First-principles data

(10-10) SiTi2 surface [P6_3/mmc], 3.8 Å thick
functional: HSEsol
calculated E_gap: 0.00 eV

Ge4HfPd4Zr3 [Pm]
functional: HSE06 hybrid DFT
remark: doubtful: it includes the strain energy of another functional's geometry
enthalpy of mixing ΔH_mix from the Pnma end members ZrPdGe and HfPdGe: -1.365 meV atom⁻¹

Cu7PdPt4 [P-3m1], Cd_Cu center (site 1 of 4), 14.3% Cd doping
functional: DFT (PBEsol)
electronic density of states near the Fermi level (within about 0.4 eV): 0.466 states/eV per atom

Al2Hf6Ru [P-62m], Ru_Al (q = 0) center, supercell of 27 atoms
functional: r2SCAN meta-GGA
electronic density of states near the Fermi level (within about 0.4 eV): 0.917 states/eV per atom

(11-20) F6ReZn surface [R-3], 5.2 Å thick
functional: DFT (PBEsol)
γ_surf: 0.69 J/m^2

La4O [R-3m], Lu_La center (12-fold site), 1 of 28 replaced
functional: vdW-DF-C09
electronic density of states near the Fermi level (within about 0.4 eV): 1.021 states/eV per atom

Ba5In2Sn [Fmmm]
functional: r2SCAN+SOC
electronic density of states near the Fermi level (within about 0.4 eV): 0.948 states/eV per atom

SeTe3W2 [Cm], P_Se center (site 2 of 2), 1 of 4 replaced
functional: HSE06 hybrid DFT
calculated largest E_g near the Fermi energy: 0.509 eV
calculated E_LUMO − E_HOMO: 0.000 eV

(010) Al2InN5Sc2 surface [Imm2], 6.6 Å thick
functional: DFT (PBEsol)
conduction band minimum below the vacuum level: 2.68 eV

(110) AlNbNiRu surface [F-43m], 10.7 Å thick
functional: SG4
γ_surf: 2.21 J/m^2

RuIr3 [P4/mmm], (110) surface, 9.5 Å film
functional: DFT-LDA
remark: doubtful
electronic density of states near the Fermi level (within about 0.2 eV): 1.007 states/eV per atom

zinc-blende GeC [F-43m]
functional: r2SCAN meta-GGA
D_calc: 5.888 g cm⁻³
average nearest-neighbour interatomic distance: 1.979 Å
average distance between C and its 4 nearest neighbours: 1.979 Å
average distance between Ge and its 4 nearest neighbours: 1.979 Å

hafnium(IV) sulfide [R-3m]
functional: DFT-LDA
electron effective mass: 0.38 m_0

O12Y4Zr3 [P-1], Ta_Zr center (site 2 of 2), 1 of 6 replaced
functional: r2SCAN+rVV10
total magnetic moment per cell: 1 μ_B
maximum spin magnetic moment on a single atom: 0.377 μ_B

Ge6STe5 [P1], neutral Te-on-Ge antisite (site 5 of 6), 24-atom cell, from the pure elements
functional: rev-vdW-DF2
remark: doubtful: it includes the strain energy of another functional's geometry
ΔE_f: 1.26 eV

Pt5Se9Te [P3m1], V_Se (q = 0) center (site 7 of 9), supercell of 45 atoms
functional: rVV10
electronic density of states near the Fermi level (within about 0.4 eV): 0.354 states/eV per atom